- Ba2MgAs2 (space group No. 36), V_Ba center, under growth conditions most conducive to the defect, on the 4a site at (0, 0.04, 0): r²SCAN+rVV10 with HSE06 band edges defect formation energy at mid-gap 2.21 eV
- Sr4Rh2CuZn (space group P-6m2), (0001) surface, ending in Sr over RhZn: r²SCAN+rVV10 work function Φ 2.74 eV
- YCoGa5 (space group P4/mmm), (101) surface, ending in Y over Ga: r2SCAN work function Φ 2.87 eV
- La4Ni2Zn3 (space group P2/m), (100) surface, ending in half a plane of Zn over La: r2SCAN directionally averaged tensile surface stress 0.4 N/m
- AuSn (100) surface (space group No. 11), top layer Sn, then Au: r2SCAN work function Φ 4.43 eV
- C8H12CuN4O6V2 (space group P21/c): r²SCAN+rVV10 single-layer total magnetization 1 μB per formula unit, single-layer thickness (outermost atoms, center to center) 8.50 angstrom, interlayer spacing in the crystal 7.12 angstrom, minimum interlayer atom–atom distance 2.34 angstrom
- AuAlTe2 (space group No. 72), Al_i center, in the growth regime where the defect forms most readily: r²SCAN+rVV10 with HSE06 band edges (remark: further charges may be stable) E_f(q = +3, E_F = E_VBM) 1.11 eV, E_f(q = +2, E_F = E_VBM) 1.22 eV, E_f(q = +1, E_F = E_VBM) 1.74 eV, E_f(q = 0, E_F = E_VBM) 3.10 eV
- ZnInGaO4 (space group No. 160), Rh_In center: HSE06 zero-phonon line (ZPL) for electron capture at q = +1 2.00 eV, Franck–Condon shift for electron capture at charge +1 0.72 eV, average phonon energy ⟨ħω⟩ for electron trapping at a defect of charge +1 68 meV, Huang–Rhys factor (lower bound) for electron capture in the +1 charge state 10.6, classical CC-diagram barrier to nonradiative electron trapping by a defect of charge +1 0.56 eV, peak emission energy E_em for electron capture at charge +1 (if radiative) 1.27 eV